DFT results

According to DFT (r2SCAN), Fe4O13P5 (P-1) (remark: not the ground state) has an enthalpy of formation of -1.66 eV atom⁻¹.
According to LAK, N6Nb5Ta (R3) (remark: doubtful: it includes the strain energy of another functional's geometry) has an enthalpy of formation of -0.88 eV atom⁻¹.
According to DFT (r2SCAN), AuCu9Ni2 (P4/mmm) has an enthalpy of formation of 0.01 eV atom⁻¹.
According to rSCAN, Ca2Cl2OS (C2) (remark: doubtful: it includes the strain energy of another functional's geometry) has an enthalpy of formation of -2.30 eV atom⁻¹.
At the PET-OMat-S (machine-learned potential) level, MnAu9Pt2 (P4/mmm) shows an enthalpy of formation of -0.02 eV atom⁻¹.
According to AM05, BaMgAu2As2 (P-3m1) has an enthalpy of formation of -0.67 eV atom⁻¹.
According to DFT (PBEsol), Rh4SnZn3 (I4/mmm) has an enthalpy of formation of -0.48 eV atom⁻¹.
According to DFT (LDA), Co3W (P4/mmm) (remark: doubtful: it includes the strain energy of another functional's geometry) has an enthalpy of formation of 0.07 eV atom⁻¹.
According to optB88-vdW, Co2MgZr (Fm-3m) (remark: doubtful: it includes the strain energy of another functional's geometry) has an enthalpy of formation of -0.26 eV atom⁻¹.
According to DFT (PBEsol), Ag3In2 (P-3m1) has an enthalpy of formation of -0.02 eV atom⁻¹.
According to SCAN, HfSe6SnTa (P3m1) (remark: doubtful: it includes the strain energy of another functional's geometry) has an enthalpy of formation of -0.84 eV atom⁻¹.
At the DFT (LDA) level, PdSi4 (Ccce) (remark: doubtful: it includes the strain energy of another functional's geometry) shows an enthalpy of formation of -0.07 eV atom⁻¹.
At the DFT (LDA) level, RhNi3Cu3Al (R3m) (remark: doubtful: it includes the strain energy of another functional's geometry) shows an enthalpy of formation of -0.09 eV atom⁻¹.
According to DFT (PBEsol), As4In5P (Imm2) has an enthalpy of formation of -0.19 eV atom⁻¹.
At the DFT (LDA) level, Co4Pt5Zn (P4/mmm) shows an enthalpy of formation of -0.14 eV atom⁻¹.
According to DFT (r2SCAN), TlGaF6 (R-3) has an enthalpy of formation of -2.44 eV atom⁻¹.